First-principles data

compound & space group & theory & computed bandgap energy [eV] \\
\hline
MnWO₄ & C2/c & HSE06 hybrid DFT & 3.33 \\